Computed values

| formula | symmetry | theory | result |
|---|---|---|---|
| Sm2BaS4 | Pnma | r²SCAN+rVV10 shifted to the HSE06 gap | long-wavelength limit of the optical refractive index n∞ 2.37; ion-clamped dielectric constant 5.60; refractive index at 589 nm 2.50; static electronic birefringence 0.052; birefringence at 589 nm 0.064; threshold energy for direct absorption of 1 per micrometer 3.23 eV |
| Cs4H4SeO16S3 | P1 | r²SCAN | CB effective mass me* at 18° from the a* direction 1.1 m₀; electron effective mass me* (21° off the b-axis) 1.4 m₀; electron effective mass in a direction tilted 15 degrees from the c axis 1.5 m₀ |